DFT results

Q: What does DFT-r2SCAN give for SrMnSbF in P4/nmm?
A: The volume is 22 Å³/atom.

Q: What does PBE0, of the electrons alone, at long wavelengths give for RaSrDy4O8 in Pmc21?
A: The optical anisotropy Δn is 0.039 and the refractive index is 1.947.

Q: What does r2SCAN+rVV10 give for Y2Se5 in Cmcm?
A: The volume is 23 Å³/atom.

Task: estimate the TASK result for Cu2MgSnS4 in I-42m.
Answer: calculated TASK lowest direct band gap minus fundamental band gap 0.00 eV

Q: What does r2SCAN+rVV10 give for Cu2MgGeTe4 in I-4?
A: The formation energy from the elements is -0.3 eV atom⁻¹.

Task: estimate the Meep, on r2SCAN+U+rVV10 with the gap of HSE06 result for V3Si2O8 in Cmce.
Answer: WGP extinction ratio at 365 nm 0.4 dB and wire-grid transmittance T at λ = 365 nm 94 %

Task: estimate the DFT-HSE06 result for MnTaO4 in P-1.
Answer: calculated minimum vertical gap between the valence and conduction bands 3.03 eV

Q: What does r2SCAN's bands fitted to HSE06's (with spin-orbit coupling) give for Tl3AgTe2 in P21/c?
A: The electronic band gap used (HSE06 hybrid functional, spin-orbit effects included) is 0.70 eV.

Task: estimate the DFT-r2SCAN result for the (101) surface of Fe8Zn in I4/mmm.
Answer: E_surf 2.3 J m⁻²

Q: What does DFT-r2SCAN give for pyrite-type GeO2?
A: The mass per unit volume is 6.72 g/cm³, the energy relative to the most stable decomposition products is 238 meV atom⁻¹ and the cohesive energy per atom is 4.77 eV atom⁻¹.
As measured, GeO2 (phase not stated) has a density of 4.228 g/cm³ (298 K). As measured, GeO2 (rutile, P42/mnm) has a cohesive energy of 340.9 kcal/mol.

Q: What does DFT-r2SCAN give for Sc3O4Cl in Cmcm?
A: The formation energy from the elements is -3.6 eV atom⁻¹.

Q: What does DFT-r2SCAN give for the (010) face of Hf3SiC in Cmcm?
A: The E_surf is 2.2 J m⁻².

Q: What does DFT-r2SCAN give for the (0001) surface of Zr2PTe in R3m?
A: The E_surf is 0.8 J m⁻².

Task: estimate the DFT-r2SCAN result for NiAlO3 in P-1.
Answer: volume 9 Å³/atom

Task: estimate the r2SCAN+rVV10 result for YCu2Sb2 in P4/nmm.
Answer: volume 21 Å³/atom

Task: estimate the DFT-r2SCAN result for Cr2TiTe4 in C2/m.
Answer: net spin moment 1.1 μB/atom

Task: estimate the r2SCAN+rVV10 result for shandite Rh3Tl2S2.
Answer: mass per unit volume 10.03 g/cm³, energy relative to the most stable decomposition products -27 meV atom⁻¹, cohesive energy per atom 4.43 eV atom⁻¹ and density of states at the Fermi level 0.56 per eV per atom

Task: estimate the r2SCANh result for ErCuO2 in R-3m.
Answer: electronic dielectric constant 4.35, minimum optical phonon frequency at q = 0 117 cm⁻¹ and highest zone-centre vibrational frequency including the LO shift 734 cm⁻¹

Task: estimate the DFT-r2SCAN result for MgCdSi2As4 in I-4.
Answer: formation energy from the elements -0.3 eV atom⁻¹

Task: estimate the r2SCAN+rVV10 result for the (011) face of SnTe3 in P21/m.
Answer: E_surf 0.3 J m⁻²

Task: estimate the r2SCAN+rVV10 result for the (201) face of Ca5Al2Bi6 in Pbam.
Answer: E_surf 0.6 J m⁻²

Task: estimate the DFT-r2SCAN result for the (101) surface of Er3TlS in Pnma.
Answer: WF 3.6 eV

Q: What does DFT-r2SCAN give for RuGa12 in Im-3m?
A: The volume is 17 Å³/atom.

Task: estimate the DFT-r2SCAN result for SrRu2O8 in R-3.
Answer: volume 16 Å³/atom

Q: What does the Boltzmann equation for a metal (on r2SCAN's electron-phonon coupling, with PBEsol's spin-orbit correction) give for HfAg in P4/nmm?
A: The conduction-electron mean free path at 300 K calculated with r2SCAN plus any correction for spin-orbit interaction is 8.2 nm, the phonon-limited electrical resistivity at 300 K (r2SCAN, including any spin-orbit correction) is 17.62 μΩ·cm, the electrical resistivity of a square nanowire 8 nm wide at 300 K (r2SCAN, with any SOC correction) is 29.6 μΩ·cm, the Drude relaxation time at 300 K (r2SCAN, with any spin-orbit correction) is 14.7 fs, the resistivity anisotropy ρ_max/ρ_min (r2SCAN, with any spin-orbit correction) is 1.51 and the r2SCAN electron-phonon resistivity at 300 K in the lowest-resistivity direction, including any SOC correction is 15.65 μΩ·cm.

Task: estimate the DFT-HSE06 result for La2(CN2)NCl in Cmmm.
Answer: calculated E_gap 2.7 eV

Task: estimate the DFT-r2SCAN result for Pb5V3O12 in P63/m.
Answer: formation energy from the elements -2.0 eV atom⁻¹

Task: estimate the r2SCAN+U result for Cr4O(PO4)2 in P21/c.
Answer: phonon mean free path at 50% cumulative lattice thermal conductivity at 300 K (BTE, r2SCAN+U) 22.4 nm and relative weight of four-phonon processes in the scattering of heat-conducting phonons at 300 K (r2SCAN+U Boltzmann transport) 10.2 %

Q: What does DFT-HSE06 give for CdGaAsS in R3m?
A: The highest Γ-point phonon frequency without LO–TO splitting (HSE06) is 314 cm⁻¹, the HSE06 integrated intensity of the strongest infrared band is 389 km/mol per formula unit, the total IR intensity per unit volume (HSE06) is 11.95 km/mol per Å³ and the strongest IR line intensity normalized to the sum of all IR intensities, calculated with HSE06 is 34 %.

Q: What does DFT-HSE06 give for CdIn2GeN4 in I-42m?
A: The calculated minimum vertical gap between the valence and conduction bands is 1.15 eV.

Task: estimate the DD-r2SCANH with spin-orbit coupling result for MgZn2S3 in Cmc21.
Answer: calculated E_gap 4.6 eV

Task: estimate the a learned potential, at 300 K with vibrations, on a structure that the potential relaxed and DFT didn't result for Cu2AlBS4 in I-4.
Answer: vibrationally corrected equilibrium volume at 300 K (machine learning interatomic potential) 16.34 Å³/atom